Relaxed structures from a DFT study of SiH3N(CH3)2 adsorbed on Ni-terminated δ-Ni2Si(100) (axes b < a < c) precovered with 2.9 CH2CHCH2 per nm²

They can include metastable forms and reference structures, such as a clean host or a free molecule. Learned potentials proposed many of the starting structures, and made any amorphous part.

A slab (C11H24NNi48Si25), relaxed in rev-vdW-DF2 with the first 32 atoms held:
109
Lattice="10.2355 0 0 -0.551 10.2207 0 0 0 25" pbc="T T F"
Ni 0.311 1.679 6
Ni 7.85 4.234 6
Ni 5.154 6.789 6
Ni 2.457 9.344 6
Ni 4.737 0.949 6.646
Ni 2.041 3.504 6.646
Ni 9.58 6.059 6.646
Ni 6.883 8.614 6.646
Si 9.008 0.055 6.872
Si 6.311 2.61 6.872
Si 3.615 5.165 6.872
Si 0.918 7.72 6.872
Si 2.542 1.332 7.232
Si -0.155 3.887 7.232
Si 7.384 6.443 7.232
Si 4.687 8.998 7.232
Ni 8.507 2.226 7.459
Ni 5.81 4.782 7.459
Ni 3.114 7.337 7.459
Ni 0.417 9.892 7.459
Ni 6.777 0.401 8.104
Ni 4.081 2.956 8.104
Ni 1.384 5.511 8.104
Ni 8.923 8.067 8.104
Ni 0.762 2.154 8.508
Ni 8.3 4.709 8.508
Ni 5.604 7.264 8.508
Ni 2.907 9.819 8.508
Ni 9.268 0.329 9.154
Ni 6.571 2.884 9.154
Ni 3.874 5.439 9.154
Ni 1.178 7.994 9.154
Si 4.987 1.222 9.341
Si 2.299 3.77 9.314
Si 9.831 6.332 9.335
Si 7.143 8.873 9.33
Si 8.754 2.496 9.742
Si 3.364 7.602 9.739
Si 6.041 5.028 9.766
Si 0.655 10.134 9.764
Ni 0.104 4.163 9.911
Ni 4.951 9.274 9.912
Ni 2.764 1.571 9.956
Ni 7.611 6.672 9.976
Ni 4.468 3.359 10.543
Ni 9.32 8.465 10.536
Ni 7.235 0.902 10.618
Ni 1.853 6.018 10.63
Ni 0.316 1.768 11.024
Ni 7.934 4.248 11.041
Ni 5.137 6.876 11.04
Ni 2.556 9.333 11.04
Ni 4.705 0.943 11.585
Ni 2.045 3.512 11.554
Ni 9.575 6.066 11.587
Ni 6.881 8.58 11.57
Si 8.98 0.033 11.983
Si 6.283 2.568 12.072
Ni 5.79 4.763 12.084
Si 3.579 5.152 12.088
Ni 0.415 9.873 12.079
Si -0.131 3.919 12.241
Si 0.901 7.673 12.151
Si 4.729 9.034 12.246
Si 2.477 1.358 12.317
Si 7.375 6.41 12.369
Ni 8.528 2.247 12.515
Ni 3.144 7.389 12.598
Ni 8.964 8.167 12.935
Ni 6.806 0.417 13.014
Ni 4.138 2.993 12.959
Ni 1.422 5.523 13.03
H 3.709 7.811 13.989
C 2.187 1.254 14.259
C 7.312 6.308 14.331
H 1.385 1.962 14.509
C 8.525 2.351 14.525
H 1.957 0.245 14.628
H 4.312 0.964 14.648
C 3.543 1.736 14.624
H 1.458 5.333 14.608
H 7.947 5.462 14.636
C 8.06 1 14.748
H 6.284 6.172 14.699
Si 2.712 6.521 14.658
C 7.897 7.633 14.686
H 8.839 0.236 14.826
H 7.824 3.148 14.807
H 7.179 8.44 14.835
H 9.551 2.551 14.854
C 6.727 0.629 15.028
C 3.859 3.032 15.006
C 9.242 7.849 14.955
H -0.314 7.004 15.05
H 3.058 3.736 15.229
H 3.852 5.722 15.221
H 6.037 1.43 15.299
H 4.836 3.262 15.441
H 9.587 8.784 15.402
H 3.223 9.196 15.536
H 5.979 9.89 15.512
N 2.05 7.495 15.951
C 2.782 8.671 16.394
H 0.866 5.921 16.722
H 2.103 9.373 16.913
C 1.43 6.799 17.071
H 3.605 8.423 17.101
H 0.723 7.469 17.592
H 2.175 6.45 17.817

A slab (C11H24NNi48Si25), relaxed in rev-vdW-DF2 with the first 32 atoms held:
109
Lattice="10.2355 0 0 -0.551 10.2207 0 0 0 25" pbc="T T F"
Ni 0.311 1.679 6
Ni 7.85 4.234 6
Ni 5.154 6.789 6
Ni 2.457 9.344 6
Ni 4.737 0.949 6.646
Ni 2.041 3.504 6.646
Ni 9.58 6.059 6.646
Ni 6.883 8.614 6.646
Si 9.008 0.055 6.872
Si 6.311 2.61 6.872
Si 3.615 5.165 6.872
Si 0.918 7.72 6.872
Si 2.542 1.332 7.232
Si -0.155 3.887 7.232
Si 7.384 6.443 7.232
Si 4.687 8.998 7.232
Ni 8.507 2.226 7.459
Ni 5.81 4.782 7.459
Ni 3.114 7.337 7.459
Ni 0.417 9.892 7.459
Ni 6.777 0.401 8.104
Ni 4.081 2.956 8.104
Ni 1.384 5.511 8.104
Ni 8.923 8.067 8.104
Ni 0.762 2.154 8.508
Ni 8.3 4.709 8.508
Ni 5.604 7.264 8.508
Ni 2.907 9.819 8.508
Ni 9.268 0.329 9.154
Ni 6.571 2.884 9.154
Ni 3.874 5.439 9.154
Ni 1.178 7.994 9.154
Si 4.987 1.222 9.34
Si 2.298 3.77 9.313
Si 9.831 6.332 9.335
Si 7.143 8.873 9.33
Si 8.753 2.496 9.742
Si 3.364 7.601 9.738
Si 6.04 5.027 9.768
Si 0.654 10.133 9.765
Ni 0.104 4.163 9.91
Ni 4.95 9.272 9.911
Ni 2.764 1.57 9.954
Ni 7.61 6.671 9.975
Ni 4.467 3.357 10.543
Ni 9.32 8.464 10.536
Ni 7.234 0.901 10.618
Ni 1.853 6.018 10.63
Ni 0.315 1.766 11.024
Ni 7.932 4.247 11.041
Ni 5.133 6.873 11.043
Ni 2.553 9.33 11.04
Ni 4.704 0.94 11.583
Ni 2.044 3.51 11.553
Ni 9.573 6.064 11.586
Ni 6.879 8.578 11.569
Si 8.978 0.03 11.983
Si 6.28 2.565 12.071
Ni 5.787 4.76 12.085
Si 3.577 5.15 12.09
Ni 0.413 9.871 12.081
Si -0.134 3.916 12.239
Si 0.898 7.671 12.152
Si 4.726 9.03 12.246
Si 2.475 1.356 12.312
Si 7.373 6.406 12.367
Ni 8.525 2.243 12.514
Ni 3.141 7.388 12.607
Ni 8.961 8.162 12.934
Ni 6.803 0.413 13.012
Ni 4.134 2.987 12.959
Ni 1.419 5.519 13.028
H 3.693 7.813 14.003
C 2.177 1.243 14.252
C 7.307 6.299 14.328
H 1.376 1.952 14.501
C 8.516 2.342 14.525
H 1.945 0.233 14.62
H 4.301 0.949 14.642
C 3.533 1.722 14.619
H 1.456 5.315 14.602
H 7.945 5.455 14.631
C 8.05 0.991 14.749
H 6.279 6.16 14.696
Si 2.705 6.51 14.663
C 7.889 7.626 14.683
H 8.829 0.226 14.827
H 7.816 3.14 14.806
H 7.17 8.432 14.829
H 9.542 2.541 14.854
C 6.718 0.62 15.028
C 3.852 3.017 15.005
C 9.233 7.845 14.955
H -0.321 7.001 15.052
H 3.051 3.722 15.228
H 3.846 5.709 15.222
H 6.026 1.421 15.296
H 4.828 3.245 15.441
H 9.575 8.78 15.404
H 5.968 9.88 15.511
H 3.175 9.191 15.562
N 2.03 7.467 15.96
C 2.732 8.658 16.414
H 0.868 5.869 16.713
H 2.032 9.346 16.922
C 1.417 6.752 17.072
H 3.548 8.426 17.133
H 0.698 7.406 17.596
H 2.165 6.407 17.817

A slab (C11H24NNi48Si25), relaxed in rev-vdW-DF2 with the first 32 atoms held:
109
Lattice="10.2355 0 0 -0.551 10.2207 0 0 0 25" pbc="T T F"
Ni 0.311 1.679 6
Ni 7.85 4.234 6
Ni 5.154 6.789 6
Ni 2.457 9.344 6
Ni 4.737 0.949 6.646
Ni 2.041 3.504 6.646
Ni 9.58 6.059 6.646
Ni 6.883 8.614 6.646
Si 9.008 0.055 6.872
Si 6.311 2.61 6.872
Si 3.615 5.165 6.872
Si 0.918 7.72 6.872
Si 2.542 1.332 7.232
Si -0.155 3.887 7.232
Si 7.384 6.443 7.232
Si 4.687 8.998 7.232
Ni 8.507 2.226 7.459
Ni 5.81 4.782 7.459
Ni 3.114 7.337 7.459
Ni 0.417 9.892 7.459
Ni 6.777 0.401 8.104
Ni 4.081 2.956 8.104
Ni 1.384 5.511 8.104
Ni 8.923 8.067 8.104
Ni 0.762 2.154 8.508
Ni 8.3 4.709 8.508
Ni 5.604 7.264 8.508
Ni 2.907 9.819 8.508
Ni 9.268 0.329 9.154
Ni 6.571 2.884 9.154
Ni 3.874 5.439 9.154
Ni 1.178 7.994 9.154
Si 4.979 1.224 9.336
Si 2.298 3.764 9.323
Si 9.83 6.328 9.312
Si 7.146 8.871 9.329
Si 8.757 2.488 9.737
Si 3.362 7.61 9.722
Si 6.05 5.033 9.751
Si 0.654 10.143 9.761
Ni 0.105 4.158 9.914
Ni 4.951 9.277 9.897
Ni 2.76 1.564 9.995
Ni 7.617 6.666 9.976
Ni 4.467 3.368 10.531
Ni 9.327 8.473 10.531
Ni 7.228 0.885 10.611
Ni 1.845 6.025 10.613
Ni 5.122 6.9 11.034
Ni 0.286 1.785 11.08
Ni 7.954 4.223 11.058
Ni 2.564 9.337 11.052
Ni 4.733 0.974 11.593
Ni 2.045 3.496 11.565
Ni 9.6 6.068 11.558
Ni 6.895 8.558 11.567
Si 8.984 0.03 11.996
Si 6.295 2.598 12.041
Ni 5.806 4.804 12.045
Si 3.574 5.195 12.022
Si 0.92 7.695 12.125
Ni 0.428 9.897 12.076
Si -0.142 3.913 12.25
Si 4.718 9.031 12.215
Si 2.549 1.328 12.387
Si 7.424 6.392 12.362
Ni 8.478 2.215 12.571
Ni 3.152 7.407 12.646
Ni 4.147 3.123 12.938
Ni 8.99 8.152 12.923
Ni 6.793 0.358 12.997
Ni 1.418 5.542 13.001
H 3.679 7.785 14.07
C 7.405 6.198 14.315
C 2.562 1.311 14.358
H 3.247 0.501 14.645
C 8.101 2.084 14.591
H 1.374 5.356 14.571
H 8.063 5.352 14.565
C 3.068 2.674 14.688
H 6.391 6.036 14.71
Si 2.673 6.489 14.678
C 7.972 7.527 14.679
C 7.751 0.699 14.826
H 1.555 1.112 14.755
H 7.347 2.839 14.839
H 2.301 3.444 14.789
H 8.607 0.025 14.928
H 9.111 2.36 14.923
C 9.312 7.787 14.928
H 7.239 8.309 14.855
C 6.465 0.13 14.975
C 4.386 3.021 14.972
H -0.213 6.969 14.999
H 5.598 0.731 15.236
H 5.143 2.27 15.167
H 3.775 5.632 15.219
H 5.833 9.318 15.322
H 4.604 4.016 15.36
H 9.629 8.729 15.385
H 3.249 9.077 15.74
N 2.021 7.391 16.025
C 2.751 8.532 16.552
H 0.799 5.793 16.679
C 1.367 6.641 17.088
H 2.061 9.23 17.059
H 3.529 8.237 17.289
H 0.657 7.29 17.632
H 2.092 6.239 17.827

A slab (C11H24NNi48Si25), relaxed in rev-vdW-DF2 with the first 32 atoms held:
109
Lattice="10.2355 0 0 -0.551 10.2207 0 0 0 25" pbc="T T F"
Ni 0.311 1.679 6
Ni 7.85 4.234 6
Ni 5.154 6.789 6
Ni 2.457 9.344 6
Ni 4.737 0.949 6.646
Ni 2.041 3.504 6.646
Ni 9.58 6.059 6.646
Ni 6.883 8.614 6.646
Si 9.008 0.055 6.872
Si 6.311 2.61 6.872
Si 3.615 5.165 6.872
Si 0.918 7.72 6.872
Si 2.542 1.332 7.232
Si -0.155 3.887 7.232
Si 7.384 6.443 7.232
Si 4.687 8.998 7.232
Ni 8.507 2.226 7.459
Ni 5.81 4.782 7.459
Ni 3.114 7.337 7.459
Ni 0.417 9.892 7.459
Ni 6.777 0.401 8.104
Ni 4.081 2.956 8.104
Ni 1.384 5.511 8.104
Ni 8.923 8.067 8.104
Ni 0.762 2.154 8.508
Ni 8.3 4.709 8.508
Ni 5.604 7.264 8.508
Ni 2.907 9.819 8.508
Ni 9.268 0.329 9.154
Ni 6.571 2.884 9.154
Ni 3.874 5.439 9.154
Ni 1.178 7.994 9.154
Si 4.988 1.21 9.235
Si 2.298 3.778 9.313
Si 9.836 6.332 9.332
Si 7.139 8.884 9.317
Si 8.75 2.483 9.777
Si 6.044 5.036 9.783
Si 3.349 7.591 9.751
Si 0.654 10.139 9.753
Ni 2.768 1.579 9.881
Ni 0.097 4.15 9.925
Ni 7.628 6.707 9.928
Ni 4.922 9.236 9.902
Ni 7.186 0.839 10.521
Ni 4.494 3.376 10.559
Ni 1.861 5.976 10.616
Ni 9.358 8.56 10.617
Ni 7.914 4.309 11.044
Ni 0.342 1.658 11.062
Ni 5.121 6.824 11.081
Ni 2.401 9.297 11.111
Ni 4.685 0.896 11.417
Ni 2.033 3.452 11.539
Ni 6.841 8.61 11.549
Ni 9.59 6.063 11.568
Si 6.267 2.568 11.989
Si 0.877 7.68 12.043
Si 8.9 0.028 12.074
Si 3.586 5.054 12.074
Si 2.506 1.274 12.174
Ni 8.484 2.231 12.22
Ni 5.809 4.765 12.237
Si 4.629 8.969 12.204
Si -0.145 3.882 12.252
Si 7.378 6.453 12.251
Ni 0.343 9.868 12.547
Ni 3.076 7.282 12.554
Ni 6.626 0.449 12.902
Ni 4.12 2.794 12.953
Ni 1.387 5.445 12.989
Ni 8.86 8.067 13.008
C 2.915 7.223 14.584
C 0.047 9.869 14.563
H -0.022 0.535 14.742
H 3.855 0.688 14.691
C 6.005 0.951 14.741
C 4.637 1.455 14.747
H 3.343 5.139 14.831
C 2.512 5.848 14.783
H 3.948 7.437 14.884
H 2.212 8.005 14.888
C 9.669 8.592 14.878
H 1.072 9.983 14.941
C 4.227 2.774 14.984
C 1.223 5.313 14.994
C 8.294 8.316 14.964
H 7.569 9.132 14.998
H 6.742 1.67 15.122
H 9.193 2.648 15.145
H 7.448 4.354 15.135
H 0.121 7.787 15.147
H 5.532 10.195 15.247
H 3.187 2.945 15.282
H 4.957 3.508 15.333
H 1.155 4.274 15.321
H 0.374 5.932 15.287
H 7.975 7.372 15.409
C 7.517 4.416 16.239
C 9.248 2.717 16.251
H 7.285 5.45 16.537
H 0.049 2.505 16.555
H 8.604 1.913 16.666
H 6.73 3.758 16.664
N 8.849 4.044 16.686
H 9.295 6.226 18.034
Si 9.511 4.75 18.119
H 0.728 4.414 18.155
H 8.893 4.276 19.404

A slab (C11H24NNi48Si25), relaxed in rev-vdW-DF2 with the first 32 atoms held:
109
Lattice="10.2355 0 0 -0.551 10.2207 0 0 0 25" pbc="T T F"
Ni 0.311 1.679 6
Ni 7.85 4.234 6
Ni 5.154 6.789 6
Ni 2.457 9.344 6
Ni 4.737 0.949 6.646
Ni 2.041 3.504 6.646
Ni 9.58 6.059 6.646
Ni 6.883 8.614 6.646
Si 9.008 0.055 6.872
Si 6.311 2.61 6.872
Si 3.615 5.165 6.872
Si 0.918 7.72 6.872
Si 2.542 1.332 7.232
Si -0.155 3.887 7.232
Si 7.384 6.443 7.232
Si 4.687 8.998 7.232
Ni 8.507 2.226 7.459
Ni 5.81 4.782 7.459
Ni 3.114 7.337 7.459
Ni 0.417 9.892 7.459
Ni 6.777 0.401 8.104
Ni 4.081 2.956 8.104
Ni 1.384 5.511 8.104
Ni 8.923 8.067 8.104
Ni 0.762 2.154 8.508
Ni 8.3 4.709 8.508
Ni 5.604 7.264 8.508
Ni 2.907 9.819 8.508
Ni 9.268 0.329 9.154
Ni 6.571 2.884 9.154
Ni 3.874 5.439 9.154
Ni 1.178 7.994 9.154
Si 4.994 1.222 9.334
Si 2.305 3.763 9.313
Si 9.793 6.329 9.313
Si 7.145 8.861 9.392
Si 8.77 2.47 9.735
Si 3.367 7.625 9.682
Si 0.671 10.162 9.733
Si 6.034 5.045 9.772
Ni 0.107 4.154 9.891
Ni 4.965 9.281 9.94
Ni 2.792 1.589 9.982
Ni 7.551 6.652 10.107
Ni 9.287 8.483 10.524
Ni 7.273 0.864 10.628
Ni 4.509 3.432 10.572
Ni 1.868 5.964 10.559
Ni 0.345 1.778 11.042
Ni 7.96 4.175 11.02
Ni 2.599 9.355 11.027
Ni 4.987 6.95 11.116
Ni 9.563 6.011 11.548
Ni 4.743 0.989 11.583
Ni 2.096 3.506 11.562
Ni 6.899 8.589 11.686
Si 0.95 7.692 11.802
Si 6.327 2.612 11.979
Ni 0.46 9.897 12.026
Ni 5.881 4.883 12.117
Si 3.583 5.237 12.131
Si 8.467 10.208 12.093
Si -0.121 3.86 12.209
Si 4.695 9.049 12.298
Si 2.568 1.347 12.38
Ni 8.544 2.196 12.537
Si 7.524 6.54 12.516
Ni 3.037 7.468 12.782
Ni 1.378 5.5 12.912
Ni 6.786 0.435 13.018
Ni 4.222 3.099 12.956
Ni 9.208 8.075 12.975
H 6.003 4.792 13.872
C 6.702 5.679 14.097
H 2.728 8.212 14.182
C 2.616 1.355 14.351
H 0.995 5.303 14.392
C 8.623 2.015 14.55
Si 1.597 6.978 14.536
H 5.2 7.241 14.46
H 7.524 5.168 14.624
H 2.721 0.313 14.681
H 1.669 1.789 14.711
C 3.817 2.144 14.738
H 9.477 1.364 14.774
C 7.31 1.467 14.829
N -0.062 7.763 14.837
H 0.425 9.816 14.84
H 8.773 3.04 14.91
C 6.961 0.113 15.012
H 4.702 1.553 14.973
H 6.531 2.217 15.002
C 3.83 3.513 14.967
H 2.895 4.075 15.014
C 5.913 6.585 14.976
H 7.182 9.571 15.14
H 9.355 5.852 15.283
H 4.692 3.984 15.446
C 0.031 9.067 15.53
H 5.445 10.089 15.462
C 9.43 6.847 15.739
H 2.091 6.762 15.94
H 8.421 7.245 15.906
H 9.262 9.384 15.851
C 5.971 6.621 16.313
H 0.675 9.005 16.43
H -0.292 6.751 16.715
H 6.639 5.968 16.882
H 5.339 7.302 16.886

A slab (C11H24NNi48Si25), relaxed in rev-vdW-DF2 with the first 32 atoms held:
109
Lattice="10.2355 0 0 -0.551 10.2207 0 0 0 27.5" pbc="T T F"
Ni 0.311 1.679 6
Ni 7.85 4.234 6
Ni 5.154 6.789 6
Ni 2.457 9.344 6
Ni 4.737 0.949 6.646
Ni 2.041 3.504 6.646
Ni 9.58 6.059 6.646
Ni 6.883 8.614 6.646
Si 9.008 0.055 6.872
Si 6.311 2.61 6.872
Si 3.615 5.165 6.872
Si 0.918 7.72 6.872
Si 2.542 1.332 7.232
Si -0.155 3.887 7.232
Si 7.384 6.443 7.232
Si 4.687 8.998 7.232
Ni 8.507 2.226 7.459
Ni 5.81 4.782 7.459
Ni 3.114 7.337 7.459
Ni 0.417 9.892 7.459
Ni 6.777 0.401 8.104
Ni 4.081 2.956 8.104
Ni 1.384 5.511 8.104
Ni 8.923 8.067 8.104
Ni 0.762 2.154 8.508
Ni 8.3 4.709 8.508
Ni 5.604 7.264 8.508
Ni 2.907 9.819 8.508
Ni 9.268 0.329 9.154
Ni 6.571 2.884 9.154
Ni 3.874 5.439 9.154
Ni 1.178 7.994 9.154
Si 4.987 1.21 9.24
Si 2.299 3.777 9.32
Si 9.836 6.331 9.329
Si 7.136 8.884 9.316
Si 8.753 2.485 9.775
Si 6.043 5.038 9.784
Si 3.349 7.591 9.75
Si 0.655 10.139 9.756
Ni 2.77 1.579 9.888
Ni 0.101 4.151 9.927
Ni 7.627 6.707 9.926
Ni 4.919 9.237 9.91
Ni 7.186 0.84 10.518
Ni 4.494 3.381 10.559
Ni 1.866 5.973 10.623
Ni 9.353 8.555 10.607
Ni 7.918 4.314 11.041
Ni 0.354 1.669 11.057
Ni 5.115 6.828 11.085
Ni 2.411 9.302 11.109
Ni 4.691 0.902 11.427
Ni 6.842 8.611 11.549
Ni 2.044 3.457 11.551
Ni 9.595 6.064 11.563
Si 6.275 2.573 11.975
Si 0.881 7.684 12.035
Si 8.905 0.031 12.059
Si 3.59 5.06 12.094
Si 2.523 1.285 12.192
Ni 8.491 2.236 12.209
Ni 5.816 4.77 12.236
Si 7.383 6.456 12.249
Si 4.634 8.977 12.219
Si -0.138 3.883 12.254
Ni 0.345 9.873 12.519
Ni 3.073 7.285 12.566
Ni 6.65 0.46 12.902
Ni 4.149 2.813 12.965
Ni 1.38 5.451 13.004
Ni 8.869 8.067 12.999
C -0.012 9.895 14.528
C 2.859 7.193 14.594
H 10.125 0.542 14.691
H 3.963 0.758 14.776
C 6.118 0.986 14.764
C 4.761 1.51 14.792
C 2.422 5.829 14.818
H 3.238 5.106 14.894
H 3.898 7.382 14.894
H 2.179 7.999 14.89
C 9.658 8.604 14.864
H 1.008 10.052 14.903
C 4.385 2.845 14.991
C 1.118 5.325 15.009
C 8.295 8.273 14.958
H 7.536 9.056 14.988
H 6.876 1.7 15.119
H 0.143 7.831 15.141
H 6.197 0.012 15.272
H 3.362 3.047 15.322
H 5.145 3.573 15.293
H 1.019 4.29 15.342
H 0.277 5.971 15.266
H 8.014 7.318 15.407
H 0.051 2.337 16.223
H 1.722 2.123 16.814
H 8.541 0.821 16.975
C 0.662 2.076 17.109
H 2.181 10.011 17.304
N 0.325 0.745 17.574
C 9.149 0.568 17.864
H 0.486 2.858 17.875
H 0.415 8.508 18.138
H 8.387 9.742 18.128
Si 0.977 9.89 18.183
H 8.803 1.211 18.697
H 1.429 10.156 19.591

A slab (C11H24NNi48Si25), relaxed in rev-vdW-DF2 with the first 32 atoms held:
109
Lattice="10.2355 0 0 -0.551 10.2207 0 0 0 27.5" pbc="T T F"
Ni 0.311 1.679 6
Ni 7.85 4.234 6
Ni 5.154 6.789 6
Ni 2.457 9.344 6
Ni 4.737 0.949 6.646
Ni 2.041 3.504 6.646
Ni 9.58 6.059 6.646
Ni 6.883 8.614 6.646
Si 9.008 0.055 6.872
Si 6.311 2.61 6.872
Si 3.615 5.165 6.872
Si 0.918 7.72 6.872
Si 2.542 1.332 7.232
Si -0.155 3.887 7.232
Si 7.384 6.443 7.232
Si 4.687 8.998 7.232
Ni 8.507 2.226 7.459
Ni 5.81 4.782 7.459
Ni 3.114 7.337 7.459
Ni 0.417 9.892 7.459
Ni 6.777 0.401 8.104
Ni 4.081 2.956 8.104
Ni 1.384 5.511 8.104
Ni 8.923 8.067 8.104
Ni 0.762 2.154 8.508
Ni 8.3 4.709 8.508
Ni 5.604 7.264 8.508
Ni 2.907 9.819 8.508
Ni 9.268 0.329 9.154
Ni 6.571 2.884 9.154
Ni 3.874 5.439 9.154
Ni 1.178 7.994 9.154
Si 4.987 1.21 9.24
Si 2.299 3.777 9.319
Si 9.836 6.331 9.328
Si 7.137 8.884 9.315
Si 8.751 2.485 9.774
Si 6.043 5.038 9.784
Si 3.348 7.589 9.752
Si 0.656 10.14 9.755
Ni 2.769 1.579 9.888
Ni 0.099 4.15 9.922
Ni 7.628 6.708 9.926
Ni 4.919 9.236 9.908
Ni 7.185 0.839 10.517
Ni 4.493 3.38 10.56
Ni 1.862 5.969 10.622
Ni 9.359 8.558 10.614
Ni 7.915 4.314 11.041
Ni 0.35 1.666 11.057
Ni 5.113 6.826 11.087
Ni 2.405 9.294 11.116
Ni 4.688 0.898 11.426
Ni 2.04 3.455 11.55
Ni 6.841 8.61 11.547
Ni 9.593 6.066 11.563
Si 6.272 2.572 11.977
Si 0.879 7.685 12.042
Si 8.904 0.03 12.057
Si 3.589 5.055 12.098
Si 2.517 1.28 12.189
Ni 8.488 2.234 12.208
Si -0.143 3.883 12.246
Ni 5.815 4.769 12.239
Si 7.382 6.456 12.25
Si 4.631 8.972 12.215
Ni 0.342 9.878 12.538
Ni 3.072 7.274 12.569
Ni 6.648 0.457 12.899
Ni 4.142 2.807 12.965
Ni 1.375 5.447 13.004
Ni 8.865 8.07 13.003
C -0.005 9.931 14.549
C 2.835 7.15 14.595
H 10.129 0.577 14.711
H 3.96 0.722 14.726
C 6.109 0.986 14.754
C 4.744 1.488 14.773
C 2.38 5.794 14.83
H 3.185 5.061 14.926
H 3.872 7.333 14.908
H 2.158 7.963 14.876
C 9.667 8.634 14.87
H 1.012 10.086 14.931
C 4.335 2.809 14.999
C 1.067 5.31 15.006
C 8.305 8.293 14.962
H 7.543 9.073 14.998
H 6.855 1.705 15.123
H 0.154 7.86 15.137
H 0.231 5.971 15.241
H 6.195 0.009 15.256
H 3.301 2.976 15.319
H 5.071 3.549 15.327
H 0.945 4.279 15.347
H 8.03 7.336 15.41
H 2.646 9.613 16.583
H 1.367 8.82 17.548
C 2.227 9.503 17.605
H 4.259 6.598 17.847
H 4.912 10.04 17.758
H 2.405 0.276 17.913
N 3.209 9.014 18.554
C 4.349 9.905 18.705
H 2.038 6.708 18.812
Si 3.397 7.321 18.849
H 4.564 0.685 19.031
H 5.044 9.518 19.463
H 4.043 7.147 20.182

A slab (C9H15Ni48Si24), relaxed in rev-vdW-DF2 with the first 32 atoms held:
96
Lattice="10.2355 0 0 -0.551 10.2207 0 0 0 25" pbc="T T F"
Ni 0.311 1.679 6
Ni 7.85 4.234 6
Ni 5.154 6.789 6
Ni 2.457 9.344 6
Ni 4.737 0.949 6.646
Ni 2.041 3.504 6.646
Ni 9.58 6.059 6.646
Ni 6.883 8.614 6.646
Si 9.008 0.055 6.872
Si 6.311 2.61 6.872
Si 3.615 5.165 6.872
Si 0.918 7.72 6.872
Si 2.542 1.332 7.232
Si -0.155 3.887 7.232
Si 7.384 6.443 7.232
Si 4.687 8.998 7.232
Ni 8.507 2.226 7.459
Ni 5.81 4.782 7.459
Ni 3.114 7.337 7.459
Ni 0.417 9.892 7.459
Ni 6.777 0.401 8.104
Ni 4.081 2.956 8.104
Ni 1.384 5.511 8.104
Ni 8.923 8.067 8.104
Ni 0.762 2.154 8.508
Ni 8.3 4.709 8.508
Ni 5.604 7.264 8.508
Ni 2.907 9.819 8.508
Ni 9.268 0.329 9.154
Ni 6.571 2.884 9.154
Ni 3.874 5.439 9.154
Ni 1.178 7.994 9.154
Si 2.297 3.77 9.329
Si 9.831 6.327 9.332
Si 7.143 8.872 9.336
Si 4.983 1.226 9.354
Si 8.744 2.483 9.745
Si 6.037 5.027 9.767
Si 3.358 7.593 9.784
Si 0.656 10.134 9.758
Ni 0.087 4.144 9.906
Ni 4.949 9.275 9.921
Ni 2.764 1.573 9.967
Ni 7.611 6.675 9.965
Ni 1.808 5.959 10.521
Ni 9.337 8.453 10.543
Ni 7.227 0.894 10.628
Ni 4.452 3.383 10.557
Ni 0.311 1.76 11.026
Ni 7.921 4.235 11.038
Ni 5.221 6.894 11.044
Ni 2.565 9.414 11.045
Ni 4.724 0.961 11.606
Ni 2.044 3.484 11.568
Ni 9.54 6.061 11.574
Ni 6.9 8.6 11.582
Si 8.993 0.033 11.988
Si 6.288 2.583 12.078
Ni 5.783 4.784 12.084
Ni 0.428 9.871 12.068
Si -0.151 3.901 12.229
Si 3.555 5.131 12.224
Ni 3.123 7.341 12.233
Si 0.893 7.659 12.191
Si 4.725 9.029 12.269
Si 2.497 1.348 12.362
Si 7.377 6.422 12.378
Ni 8.518 2.231 12.512
Ni 1.367 5.5 12.858
Ni 6.801 0.413 13.032
Ni 4.161 3.011 12.976
Ni 8.987 8.167 12.951
C 2.251 1.354 14.316
C 7.369 6.324 14.347
H 1.377 1.987 14.522
C 8.548 2.342 14.524
H 7.963 5.442 14.627
H 2.111 0.344 14.73
C 3.546 1.971 14.71
H 6.342 6.236 14.73
C 8.024 7.613 14.72
H 8.872 0.227 14.816
C 8.09 0.991 14.754
H 9.579 2.543 14.833
H 7.851 3.138 14.818
H 4.348 1.254 14.874
C 9.387 7.779 14.949
H 7.347 8.442 14.932
C 6.762 0.622 15.047
C 3.771 3.317 14.988
H -0.19 6.909 15.025
H 2.934 4.011 15.098
H 6.08 1.428 15.329
H 4.714 3.627 15.448
H 9.762 8.698 15.405
H 6.009 9.879 15.521
